* a-InGaZnO<sub>4</sub> (cooling rate 270 K/ps), In atom (bonded to 5 O; 2.19 Å from the defect) at an O vacancy (charge +2; the missing O was bonded to 1 In, 2 Ga and 1 Zn; nearest metals Ga at 2.1 Å, In at 2.2 Å, Ga at 2.3 Å, Zn at 2.4 Å and Ga at 3.6 Å): r²SCAN (remark: not checked against measurements; a learned potential made the glass; without the cell's charged background, about 0.2 eV higher per unit of positive charge; with the core hole its sign may differ) initial-state In 1s binding energy relative to the average for indium in the defect-free film 0.12 eV, initial-state contribution to the In 1s binding energy shift, referenced to the same atom with no defect present 0.30 eV